Computed values

* Ag₂HgTiO₄ (P2/c): DFT-HSE06 theoretical band gap 2.25 eV